formula	space group	functional	result
CsCdFeF6	Imma, No. 74	PBE+U	maximum site-projected spin moment 4.420 μB
Ti3Nb3C4Si2	P3m1, No. 156	SevenNet-l3i5 (machine-learned potential)	bulk modulus 192 GPa